Computed values

C18H20N4O8 (P-1) / r2SCAN+rVV10 / n(N 2p) per atom summed over filled states 3.0 / band center ε_2p − E_VBM of occupied N states -6.19 eV
PbTa3(PO4)6 (R3) / r2SCAN shifted to the HSE06 gap / calculated absorption onset relative to the band gap 2.04 eV / direct absorption edge (α = 10 μm⁻¹) 3.35 eV / coefficient of direct absorption for 589 nm light 0.00 per μm / photovoltaic efficiency limit of a 0.5 μm film from direct optical transitions 0.7 %
Li2Ba2BiP (P-6m2) / r2SCAN+rVV10 / Vzz(Ba) -1.94 ×10²¹ V/m² / (Vxx − Vyy)/Vzz at the Ba site 0.00 / magnitude of CQ(Ba) 11.1 MHz / Ba NQR frequency ν_NQR (highest line) 5.54 MHz / Vzz(Bi) 14.9 ×10²¹ V/m² / (Vxx − Vyy)/Vzz at the Bi site 0.00
Cu2MnO4 (I41/amd) / r2SCAN+U / hydrostatic pressure coefficient of the energy gap -22.3 meV/GPa / calculated bandgap volume deformation potential αV 1.38 eV / calculated aV (lowest direct gap) 1.49 eV / logarithmic volume derivative of the magnetic moment 0.20 / bulk modulus −V(∂P/∂V) 62.1 GPa
CoAs2O4 (P42/m) / r2SCAN+U / mean atomic volume 14.2 Å3/atom
Y2HfSi2 (P4/mbm) / DFT (r2SCAN) / DOS(EF) 0.75 per eV per atom
CrCo (Cm) / DFT (r2SCAN) / formation energy per atom 0.24 eV per atom
CdGaIO6 (P-31c) / r2SCAN shifted to the HSE06 gap / direct absorption edge (α = 1 μm⁻¹) 4.02 eV / calculated absorption onset relative to the band gap 0.59 eV / direct absorption edge (α = 10 μm⁻¹) 4.92 eV / coefficient of direct absorption for 589 nm light 0.00 per μm / photovoltaic efficiency limit of a 0.5 μm film from direct optical transitions 0.1 %